DFT results

SnAl2La6 (No. 71) by r2SCAN → states at Fermi level with spin-orbit coupling 0.90 per eV per atom
Cs2MgInSb2 (Ibam) by r2SCAN+rVV10 → states at Fermi level with spin-orbit coupling 0.13 per eV per atom
OsCu2RbCl8 (No. 2) by r2SCAN+rVV10 → states at Fermi level with spin-orbit coupling 0.16 per eV per atom, cohesive energy with spin-orbit coupling 3.29 eV/atom
RaTeSe2 (No. 6) by r2SCAN+rVV10 → states at Fermi level with spin-orbit coupling 0.05 per eV per atom
Pt12FeTi3 (No. 123) by r2SCAN → states at Fermi level with spin-orbit coupling 0.33 per eV per atom, cohesive energy with spin-orbit coupling 5.78 eV/atom
ThCuBaS4 (No. 11) by r2SCAN → states at Fermi level with spin-orbit coupling 0.10 per eV per atom
Fe6IrGa (R-3m) by r2SCAN → states at Fermi level with spin-orbit coupling 0.48 per eV per atom
Pt5Pd2Mn (No. 139) by r2SCAN → states at Fermi level with spin-orbit coupling 0.90 per eV per atom
Cs3Ce3PuSe8 (R-3m) by r2SCAN+rVV10 → states at Fermi level with spin-orbit coupling 1.12 per eV per atom
Pt2Pd6Ni (No. 12) by r2SCAN → states at Fermi level with spin-orbit coupling 1.12 per eV per atom
La5In2Sn2 (Cmce) by r2SCAN → states at Fermi level with spin-orbit coupling 0.90 per eV per atom
HfSb2 (No. 129) by r2SCAN → states at Fermi level with spin-orbit coupling 0.36 per eV per atom